Computed values

At the LDA level, a neutral oxygen vacancy (4-fold site) in ZnSiO3 (space group R32) (40-atom supercell, elemental reference states) (remark: doubtful: it includes the strain energy of another functional's geometry) shows a ΔEf of 4.76 eV.

According to PET-OMat-S (machine-learned potential), neutral interstitial nitrogen in ordered In0.5Al0.5N (space group P3m1) (36-atom supercell, elemental reference states) has a ΔEf of 2.79 eV.

According to MACE-MPA-0 (machine-learned potential), a neutral nitrogen vacancy in TaMoN2 (space group P-3m1) (36-atom supercell, elemental reference states) has a ΔEf of 1.96 eV.

At the SCAN level, a neutral carbon vacancy in Ta4CN (space group P-3m1) (24-atom supercell, elemental reference states) (remark: doubtful: it includes the strain energy of another functional's geometry) shows a ΔEf of 2.99 eV.

At the PBEsol level, a neutral silicon vacancy in hexagonal WSi2 (space group P6_222) (W-rich environment, 27 atoms per supercell) shows a ΔEf of 0.80 eV.

At the vdW-DF-cx level, neutral interstitial bromine in CdCl2-type CdBr2 (space group R-3m) (Br-rich environment, 36 atoms per supercell) (remark: doubtful: it includes the strain energy of another functional's geometry) shows a ΔEf of 1.48 eV.

According to PBE, neutral interstitial tin in Cu2ZnSnS4 (space group I-4) (32-atom supercell, elemental reference states) has a ΔEf of 2.22 eV.

At the AM05 level, a neutral cadmium antisite on the lithium site (site 2 of 4) in Li4PdCdIn2 (space group R3m) (32-atom supercell, elemental reference states) shows a ΔEf of 0.10 eV.

According to PBE, a neutral Zr-on-Hf antisite (site 3 of 3) in Hf3ZrSe5Te3 (space group Pm) (24-atom cell, from the pure elements) (remark: doubtful: it includes the strain energy of another functional's geometry) has a ΔEf of -0.07 eV.

At the r2SCAN level, a neutral carbon vacancy (next to 2 C) in GeC3 (space group P-4m2) (C-rich environment, 32 atoms per supercell) (remark: doubtful: it includes the strain energy of another functional's geometry) shows a ΔEf of -0.46 eV.

According to LDA, a neutral H interstitial in InAl2As3 (space group P3m1) (54-atom cell, from the pure elements) (remark: doubtful: it includes the strain energy of another functional's geometry) has a ΔEf of 1.12 eV.

At the LDA level, a neutral oxygen vacancy in cuprite-structure Ag2O (Ag-rich environment, 48 atoms per supercell) shows a ΔEf of 0.39 eV.